Computed values

NbAl₃ (space group I4/mmm), O bound to the Al vacancy, energetically most favorable Al site, O adjacent to 4 Al and 1 Nb, including the cost of creating the vacancy, H₂O as O source with H₂ as by-product, elemental Al reference
functional: r²SCAN
remark: not checked against measurements
solution energy without ZPE correction: 2.75 eV
ZPE-corrected solution energy: 2.52 eV

gaseous BH(NHMe)2, name: bis(methylamino)borane
functional: ωB97M-V//ωB97X-D3(BJ)
N 2p contribution to the orbital from which the electron is removed in vertical ionisation: 86 %
H 1s contribution to the orbital from which the electron is removed in vertical ionisation: 11 %
root-mean-square radius of the orbital emptied on vertical ionisation: 1.8 Å

NiSi (space group Pnma), freestanding [100]-oriented nanowire, 1.09 nm in diameter,, longitudinal transport at 300 K, one 40-atom Ni₂₀Si₂₀ unit per period
functional: PBEsol on rescaled r2SCAN geometries
remark: not checked against measurements; partly reconstructed from the ideal cut
ballistic conductance: 3.97 G₀
G_ballistic/A: 0.332 ×10¹⁵ S/m²
area-normalized ballistic conductance relative to bulk: 0.508
conductivity relative to bulk at the same constant relaxation time: 0.205

CH₃CHCH on Al-terminated θ-CuAl₂(001)
functional: rev-vdW-DF2
Bader charge on the adsorbate (net): -2.00 e
ΔΦ (after minus before adsorption) at one adsorbate per 1.46 nm²: 0.05 eV
highest harmonic vibrational frequency of the adsorbate: 2969 cm⁻¹